{"formula": "amorphous InGaZnO4 of low density (4.75 g/cm³)", "case": "H atom (neighbours In at 1.86 Å (which has 4 O), Zn at 1.87 Å (3 O), In at 2.27 Å (6 O); nearest O at 2.41 and 2.47 Å) at interstitial H (charge -1; as H on metal; nearest metals In at 1.9 Å, Zn at 1.9 Å, In at 2.3 Å, Ga at 3.1 Å and In at 3.3 Å)", "xc": "DFT (r2SCAN)", "remark": "such values missed their lab check, which had only other elements; a learned potential made the glass; usually not the lowest form at this charge; includes a lasting rearrangement of the glass", "C_Q(²H) [MHz]": 0.033, "electric field gradient asymmetry parameter": 0.67}